First-principles data

orthorhombic GaB4P4Sb [Imm2] | DFT (LDA) | ΔHf: -0.1 eV per atom
tetragonal TiPtAu [P4/nmm] | MACE-MPA-0 (machine-learned potential) | atomic volume: 17 Å³/atom
triclinic Ag2HgZrS2TeSe [P1] | MACE-MPA-0 (machine-learned potential) | ΔHf: -0.5 eV per atom
tetragonal SrHg3Ga [I4mm], ε_[100] = +1.5%, uniaxial | HSEsol | calculated E_gap: 0.0 eV
orthorhombic HRhS2 [Pmn21], under biaxial strain of +1% in the (010) plane | r²SCAN+D3(BJ) | lowest ω_opt(Γ) (< 0 if imaginary): 98.15 1/cm
monoclinic BaIn2TeSe3 [C2], under biaxial strain of -1% in the (100) plane | DFT-PBEsol | strain energy Es: 0.990 meV/atom | avg. in-plane stress (+ = tension): -0.506 GPa
HP1-SiS2 | HSE06+BSE | exciton binding energy (lowest direct state): 0.788 eV | EX (lowest bright state): 3.921 eV | n at 589 nm including e–h interaction: 2.260
CaLaAuCu [Amm2] | DFT-PBEsol | polycrystalline shear wave velocity: 1.655 km/s | elastic-constant Debye temperature TD: 190.3 K